Within DFT-HSE06, V_O near the a-La₂O₃/a-HfO₂ interface (5.4 Å into the amorphous HfO2 from interface 1, at a site bonded to 3 Hf, Fermi level at the VBM of amorphous La2O3, against O2 molecules) (remark: one site in one model; not converged with the cell's size; a lower structure may be missing; not checked against measurements) is found to have a formation energy (q = +2) of -1.77 eV.

gaseous Mn(SiH3)(CO)5⁺ (doublet, cation of: pentacarbonyl(silyl)manganese) was studied in ωB97X-D3(BJ), where its Hirshfeld partial charge on manganese equals 0.02 e, its Hirshfeld charge of the silyl group equals 0.16 e, its Hirshfeld q_min(CO ligand) equals 0.14 e, its Hirshfeld charge of the most positive CO ligand equals 0.21 e, its spin population (Hirshfeld) of the manganese atom equals 0.96 and its SiH3 group spin population (Hirshfeld) equals -0.04.

A C atom (in C12H33HfN4; bonded to 3 H and N; C-N 1.48 Å) of reacted Hf(NEtMe)4 (turned into C12H33HfN4 (with H from the slab, on O)) on hydroxylated bixbyite In2O3(111), with 3.4 bridging OH per nm² (coverage 0.56 per nm²) was studied in r2SCAN ΔSCF on r2SCAN+rVV10 geometries (remark: its lab check passed, but had no case like this; other products may be lower), where its C 1s core ionization energy (relative to the vacuum level of the surface with no adsorbate, calibrated using one experimental peak) equals 290.62 eV.

a bilayer of MoSiGeN4 (N-Si-N-Mo-N-Ge-N from the bottom) on MoSi2N4 in AbBcBbA CbBaBbC stacking (sites lettered from the bottom, anions in capitals, strained to a common lattice) was studied in optB86b-vdW (remark: not checked against measurements), where its energy relative to AbBcBbA BaAcAaB stacking equals 42.25 meV per unit cell, its spacing of the atomic planes bounding the van der Waals gap equals 3.118 angstrom, its Δφ (electrostatic potential in vacuum, above minus below) equals -569.3 mV, its interlayer shear frequency ω_S in the rigid-layer model equals 8.8 cm^-1 and its interlayer breathing mode frequency in the rigid-layer approximation equals 29.3 cm^-1.